DFT results

When amorphous Ta<sub>0.71</sub>Ge<sub>0.05</sub>Te<sub>0.24</sub>O<sub>2.355</sub> is calculated with r²SCAN+rVV10 (remark: a learned potential made the glass), the c<sub>v</sub> (harmonic, 100 K) is 0.138 kJ/(kg K), the c<sub>v</sub> (harmonic, 150 K) is 0.199 kJ/(kg K), the c<sub>v</sub> (harmonic, 200 K) is 0.247 kJ/(kg K), the c<sub>v</sub> (harmonic, 250 K) is 0.284 kJ/(kg K), the c<sub>v</sub> (harmonic, 300 K) is 0.311 kJ/(kg K) and the c<sub>v</sub> (harmonic, 400 K) is 0.347 kJ/(kg K).
We ran r²SCAN+rVV10 on amorphous Si50Ca40P10 oxide (remark: a learned potential made the glass) and found that its c<sub>v</sub> (harmonic, 500 K) is 0.913 kJ/(kg K) and its c<sub>v</sub> (harmonic, 600 K) is 0.962 kJ/(kg K).
When amorphous Ti<sub>0.88</sub>Nb<sub>0.12</sub>O<sub>2.06</sub> is calculated with r²SCAN+rVV10 (remark: a learned potential made the glass), the c<sub>v</sub> (harmonic, 100 K) is 0.236 kJ/(kg K), the c<sub>v</sub> (harmonic, 150 K) is 0.379 kJ/(kg K), the c<sub>v</sub> (harmonic, 200 K) is 0.494 kJ/(kg K), the c<sub>v</sub> (harmonic, 250 K) is 0.581 kJ/(kg K), the c<sub>v</sub> (harmonic, 300 K) is 0.645 kJ/(kg K) and the c<sub>v</sub> (harmonic, 400 K) is 0.728 kJ/(kg K).
When amorphous SiZrO<sub>x</sub>N<sub>y</sub> (Si:Zr = 78:22, O:N = 45:55) is calculated with r²SCAN+rVV10 (remark: a learned potential made the glass), the c<sub>v</sub> (harmonic, 100 K) is 0.183 kJ/(kg K), the c<sub>v</sub> (harmonic, 150 K) is 0.309 kJ/(kg K), the c<sub>v</sub> (harmonic, 200 K) is 0.420 kJ/(kg K), the c<sub>v</sub> (harmonic, 250 K) is 0.514 kJ/(kg K), the c<sub>v</sub> (harmonic, 300 K) is 0.592 kJ/(kg K) and the c<sub>v</sub> (harmonic, 400 K) is 0.707 kJ/(kg K).